DFT results

PET-MAD, by classical dynamics gives Be₂CuPt (space group Fm-3m, #225) (temperature: 1600) an average linear CTE (300–1600 K, MD with a universal MLIP) of 17.7 ×10⁻⁶ K⁻¹.
PET-MAD, by classical dynamics predicts that FeP₆Pt (space group C2/m, #12) (temperature: 1600) has an average linear CTE (300–1600 K, MD with a universal MLIP) of 7.5 ×10⁻⁶ K⁻¹.
PET-OMat, by classical dynamics gives NdB6 (space group Pm-3m) (temperature: 1600) an average linear CTE (300–1600 K, MD with a universal MLIP) of 10.4 ×10⁻⁶ K⁻¹.